Simulation summary

r2SCAN predicts that C₂GeHfTa₂ (P6₃/mmc, #194) has a density of 13.02 g/cm3, an E_compound − E_competing phases of 22 meV per atom, an E_coh of 7.62 eV per atom and a total density of states (TDOS) at EF of 0.36 per eV per atom.
r2SCAN predicts that InMgPt (Pnma, #62) has a density of 9.59 g/cm3, an E_compound − E_competing phases of 38 meV per atom, an E_coh of 3.92 eV per atom and a total density of states (TDOS) at EF of 0.33 per eV per atom.
r2SCAN predicts that Li₂NiSi (P6₃/mmc, #194) has a density of 2.98 g/cm3, an E_compound − E_competing phases of 126 meV per atom, an E_coh of 3.38 eV per atom and a total density of states (TDOS) at EF of 0.55 per eV per atom.
r2SCAN+rVV10 predicts that Bi₂OSr₄ (I4mm, #107) has a density of 5.95 g/cm3, an E_compound − E_competing phases of -72 meV per atom and an E_coh of 3.97 eV per atom.
r2SCAN gives NbSe₈Zr₃ (R-3m, #166) a density of 5.19 g/cm3, an E_compound − E_competing phases of 46 meV per atom, an E_coh of 5.03 eV per atom and a total density of states (TDOS) at EF of 0.24 per eV per atom.
r2SCAN gives Co2HfGa (Fm-3m) a density of 11.14 g/cm3, an E_compound − E_competing phases of -72 meV per atom, an E_coh of 5.12 eV per atom and a total density of states (TDOS) at EF of 0.24 per eV per atom.
r2SCAN gives MnOsSc (Cmcm, #63) a density of 9.92 g/cm3, an E_coh of 5.50 eV per atom and a total density of states (TDOS) at EF of 0.70 per eV per atom.
r2SCAN+rVV10 gives Rh3Cu2Sb (P-62m) a density of 11.09 g/cm3, an E_compound − E_competing phases of 108 meV per atom, an E_coh of 4.87 eV per atom and a total density of states (TDOS) at EF of 0.54 per eV per atom.
r2SCAN gives ZrCo4Al (F-43m) (no spin) a density of 7.90 g/cm3, an E_coh of 4.84 eV per atom and a total density of states (TDOS) at EF of 1.075 per eV per atom.
r2SCAN predicts that larsenite (O₄PbSiZn) has a density of 6.12 g/cm3, an E_compound − E_competing phases of -7 meV per atom and an E_coh of 5.08 eV per atom. As measured, O4PbSiZn (Pna21) has a density of 5.9 g/cm³ (larsenite).
r2SCAN predicts that B1 LuN has a density of 11.81 g/cm3 and an E_coh of 6.63 eV per atom. In experiments on it, the density is 11.6 g/cm³.
optB86b-vdW predicts that Br₃Te₂Y₄ (P-3m1, #164) has a density of 5.42 g/cm3, an E_compound − E_competing phases of 158 meV per atom and a total density of states (TDOS) at EF of 0.65 per eV per atom.